Calculated properties

(010) AlCl5Y4 surface in C2/m, #12, t_film = 7.5 Å; DFT (PBEsol); γ_surf: 0.69 J m-2
Sb2Te5 in C2/m, #12, 2D sheet, 3 ML; HSE06+D3(BJ) (remark: doubtful: the result may have an error that comes from the set-up or the analysis); conduction band minimum below the vacuum level: 4.35 eV
Hf2TiSnS8 in C2/m, sheet, 2 layers; r2SCAN+D3(BJ); mean nearest-neighbour distance: 2.486 Å; thickness between the outermost atoms: 9.033 Å; average layer spacing d_avg: 5.899 Å
Y2H2BrI3 in P3m1, neutral Y vacancy (site 1 of 2), 32-atom cell; DFT-LDA (remark: doubtful); M_tot per cell: 1.097 μ_B
(010) RuTi2 surface in Cmcm, #63, t_film = 13.2 Å; HSE06 hybrid DFT (remark: doubtful: it includes the strain energy of another functional's geometry); γ_surf: 2.74 J m-2
Au3Mg2Sc2Zn in P-4m2, #115; r2SCAN meta-GGA; a-axis length: 4.686 Å; c: 6.613 Å
(001) Na4O5U surface in I4/m, #87, t_film = 6.9 Å; HISS+SOC; calculated E_gap: 4.07 eV
La2Rh3Si4Zn in P-4m2, #115, neutral Zn vacancy defect (Vac_Zn), 40-atom simulation cell, with respect to the elemental phases; r2SCAN meta-GGA; formation enthalpy: 1.29 eV
double perovskite CoO6OsSr2 in I4/m, #87, neutral Co vacancy defect (Vac_Co), supercell of 40 atoms; r2SCAN meta-GGA (remark: doubtful); DOS spin polarization near E_F: 27.15 %; M_tot per cell: 15.96 μ_B
Rb4SSe4Te in Cm, #8; PBEsol+D3(BJ) (remark: doubtful: it includes the strain energy of another functional's geometry); Rb2TeSe2–Rb2SSe2 mixing energy (Cmc21 endmembers as reference): 5.619 meV/atom
AgAl4Ge2Y in R-3m, #166, Cu dopant on an Ag site (Cu_Ag), 1 out of 4; DFT (PBEsol); DOS within ~0.4 eV of E_F: 0.235 states/eV per atom
(100) BaFeSi3 surface in I4mm, #107, t_film = 8.5 Å; HISS; magnetic moment per atom: 0.55 μ_B/atom